Computed values

Task: estimate the r²SCAN result for CaMnNiP2 (I-4m2).
Answer: Bader partial charge averaged over Ca sites 1.39 e, Bader partial charge averaged over Mn sites 0.70 e, Bader partial charge averaged over Ni sites -0.05 e and Bader partial charge averaged over P sites -1.02 e

Task: estimate the r²SCAN result for Ni2RuAl3 (P4/mmm).
Answer: Bader partial charge averaged over Ni sites -1.61 e, Bader partial charge averaged over Ru sites -2.54 e and Bader partial charge averaged over Al sites 1.92 e

Task: estimate the r²SCAN result for Sc4Co3Al16 (P4/mmm).
Answer: Bader partial charge averaged over Sc sites 1.36 e, Bader partial charge averaged over Co sites -3.99 e and Bader partial charge averaged over Al sites 0.41 e

Q: What does r²SCAN give for Mg2NiIn (P63/mmc)?
A: The Bader partial charge averaged over Mg sites is 1.46 e, the Bader partial charge averaged over Ni sites is -2.18 e and the Bader partial charge averaged over In sites is -0.73 e.

Task: estimate the r²SCAN+U result for Li2AgNiCl6 (P1).
Answer: Bader partial charge averaged over Li sites 0.91 e, Bader partial charge averaged over Ag sites 0.85 e, Bader partial charge averaged over Ni sites 1.18 e and Bader partial charge averaged over Cl sites -0.64 e

Q: What does r²SCAN give for SrCa2ZnF8 (P2/m)?
A: The Bader partial charge averaged over Sr sites is 1.71 e, the Bader partial charge averaged over Ca sites is 1.69 e, the Bader partial charge averaged over Zn sites is 1.53 e and the Bader partial charge averaged over F sites is -0.83 e.

Task: estimate the r²SCAN+rVV10 result for La6IrCl11 (C2/m).
Answer: Bader partial charge averaged over La sites 1.80 e, Bader partial charge averaged over Ir sites -2.40 e and Bader partial charge averaged over Cl sites -0.76 e

Q: What does r²SCAN give for TaFeSi (Pnma)?
A: The Bader partial charge averaged over Ta sites is 1.11 e, the Bader partial charge averaged over Fe sites is -0.13 e and the Bader partial charge averaged over Si sites is -0.98 e.

Q: What does r²SCAN give for trivanadium tetrasulfide (V3S4) (C2/m)?
A: The Bader partial charge averaged over V sites is 1.45 e and the Bader partial charge averaged over S sites is -1.09 e.

Task: estimate the r²SCAN result for Sc5Rh4Pd (P4/mmm).
Answer: Bader partial charge averaged over Sc sites 1.58 e, Bader partial charge averaged over Rh sites -1.60 e and Bader partial charge averaged over Pd sites -1.48 e

Q: What does r²SCAN give for CaPt2B2C (I4/mmm)?
A: The Bader partial charge averaged over Ca sites is 1.49 e, the Bader partial charge averaged over Pt sites is -0.57 e, the Bader partial charge averaged over B sites is 1.04 e and the Bader partial charge averaged over C sites is -2.43 e.

Q: What does r²SCAN give for Au6Ge2Sb (C2/m)?
A: The Bader partial charge averaged over Au sites is -0.32 e, the Bader partial charge averaged over Ge sites is 0.60 e and the Bader partial charge averaged over Sb sites is 0.72 e.